DFT results

Calculations on vacancy-mediated Fe diffusion in TiN in Fm-3m (on the N sublattice, in a pair with one N vacancy) with optB86b-vdW on r2SCAN geometries (remark: not checked against measurements) yield a binding energy of the solute–vacancy pair (positive values mean binding) of 0.02 eV. With scalar-relativistic Hartree-Fock, we obtain for the cesium–lanthanum neutral-atom pair in isolation (lowest-lying state found, measured from the free-atom dissociation limit) (remark: not checked against measurements) a pair potential V(r) at r = 2.4 Å of 4.891 eV, a pair potential V(r) at r = 2.6 Å of 2.790 eV, a pair potential V(r) at r = 2.8 Å of 1.647 eV, a pair potential V(r) at r = 3 Å of 0.999 eV and a pair potential V(r) at r = 3.25 Å of 0.527 eV. Calculations on the gas-phase dissociation MeNHNH2⁺ → NH2NHCH2⁺ + H (parent molecule: methylhydrazine) with ωB97M-V//ωB97X-D3(BJ) (remark: not checked against measurements) yield a reaction energy for dissociation at 0 K of 2.38 eV. With r2SCAN ΔSCF, we obtain for the As-F pair (As_{N}–F_{i}) in wurtzite GaN in P63mc (charge -1, atom: Ga with 1 F at 1.87 Å, 3 N at 2.00 to 2.02 Å and 1 As at 2.24 Å, 1.9 Å from the defect) (remark: such values missed their lab check, which had only other elements) a ΔBE(Ga 2p) vs. defect-free bulk of -0.73 eV, an initial-state component of the gallium 2p XPS chemical shift, referenced to the defect-free host of -0.63 eV and a ΔE_B(Ga 2p) due to final-state effects (vs. the pristine host) of -0.10 eV.